Calculations on the reaction RuO(OH)* → RuO2* + H* on Ru(0001) with harmonic transition-state theory on RPBE//rev-vdW-DF2 yield a 200 °C forward rate constant, log10(k/s⁻¹) of 4.0, a 300 °C forward rate constant, log10(k/s⁻¹) of 5.6, a 400 °C forward rate constant, log10(k/s⁻¹) of 6.8 and a common logarithm of the rate constant of the back reaction in s⁻¹ per site, at 300 °C and unit coverages of 6.7.

Calculations on the reaction Al(N(CH3)2)(CH3)* → Al(CH3)* + N(CH3)2* on Mo(321) with harmonic transition-state theory on rev-vdW-DF2 (remark: this method missed its lab check on barriers) yield a 200 °C forward rate constant, log10(k/s⁻¹) of 11.8, a 300 °C forward rate constant, log10(k/s⁻¹) of 12.0, a 400 °C forward rate constant, log10(k/s⁻¹) of 12.2 and a common logarithm of the rate constant of the back reaction in s⁻¹ per site, at 300 °C and unit coverages of 6.4.